formula & symmetry & functional & rms displacement at 298 K (Ba, a) [Å] & rms displacement at 298 K (Ba, b) [Å] & rms displacement at 298 K (Ba, c) [Å] & rms displacement at 298 K (Te, a) [Å] & rms displacement at 298 K (Te, b) [Å] & rms displacement at 298 K (Te, c) [Å] \\
\hline
Ba6Te3Se2S & No. 12 & r²SCAN+rVV10 & 0.108 & 0.106 & 0.107 & 0.109 & 0.109 & 0.107 \\